{"compound": "(benzene)(1,3-cyclohexadiene)ruthenium adsorbed on bare RuAl(110)", "system": "coverage 1.00 per nm², intact", "method": "vdW-DF2", "remark": "partly dissociated, with a bond stretched by over 18%; at best metastable, as a reacted form is lower in r2SCAN+rVV10", "length of the shortest adsorbate-to-surface Ru-Al bond [Å]": 2.53}